Computed values

Ti$_3$VO$_8$ in C2/m, +1.5% biaxial strain in (100), no Poisson relaxation / GGA-PBEsol / total magnetic moment per atom: 0.08 μ_B/atom
CdMnSeTe in R3m, +2% uniaxial deformation along [0001] / SCAN (remark: not the ground state) / total magnetic moment per atom: 1.25 μ_B/atom
MnPdOSe in Pm, fixed CrPdOSe cell / GGA-PBEsol / total magnetic moment per atom: 0.00 μ_B/atom
SbVS$_4$ in P$\bar{6}$m2, opposite spins on successive (0001) layers / vdW-DF-cx / total magnetic moment per atom: 0.00 μ_B/atom
TiFeSn$_3$ in Cmce / GGA-PBE / total magnetic moment per atom: 0.43 μ_B/atom
Cr$_4$S$_3$OBr$_4$, ultrathin sheet, +2% equibiaxial in-plane strain / GGA-PBEsol / total magnetic moment per atom: 1.00 μ_B/atom
neodymium oxyselenide in P$\bar{3}$m1, (0001) biaxial strain, ε = +2% / r2SCAN meta-GGA / total magnetic moment per atom: 1.20 μ_B/atom
Li$_6$Ti$_2$CrF$_{18}$ in P$\bar{3}$m1 / PBE+U / total magnetic moment per atom: 0.07 μ_B/atom
MnFe2Pd4Ni5 in Pmm2, +2% biaxial strain in the (001) plane / r2SCAN meta-GGA / total magnetic moment per atom: 1.29 μ_B/atom
In2FeNiO6 in C2/c / PBE+U / total magnetic moment per atom: 0.60 μ_B/atom
TiAl3-type VPd$_3$, (001) biaxial strain, ε = -2.4% / GGA-PBEsol / total magnetic moment per atom: 0.09 μ_B/atom
IrRuCl$_6$, ultrathin sheet, uniaxially strained by +2% along a shortest lattice vector / GGA-PBEsol / total magnetic moment per atom: 0.12 μ_B/atom